Computed values

PET-OMat-S (machine-learned potential) predicts that MoRh [P4/mmm, tetragonal] has an E_form of -0.18 eV per atom.